First-principles data

methylated amorphous SiO2 (a model of SiOCH), with 2.8 Si-CH3 and 1.4 OH per nm², reaction C4H11O3Si* + H* → C4H10 + H2O3Si* at a full inhibitor layer of butyltrihydroxysilane (bound by Si(nBu)(OH)3 → SiC4H11O3* + H*; 2.8 per nm²), 1.45 nm² cell by HSE06-D3(BJ)//r²SCAN+rVV10 (remark: r2SCAN+rVV10 missed its lab check on layers' densities and losses; one patch of a glass that a learned potential made; the slab may have a lower form) => activation barrier 2.68 eV, reaction energy (to the adsorbed products) -0.84 eV, reaction energy (to the separated products) -0.39 eV, desorption energy of the gaseous product 0.45 eV
Si(100)-(2×1):H with one H per dimer atom, reaction Si-H* + Si3H8 → Si-SiH2(SiH3)* + SiH4, 1.18 nm² cell by rev-vdW-DF2//r²SCAN+rVV10 (remark: r2SCAN+rVV10 missed its lab check on barriers) => activation barrier (from the adsorbed state) 2.16 eV, transition-state energy (relative to the separated reactants) 1.71 eV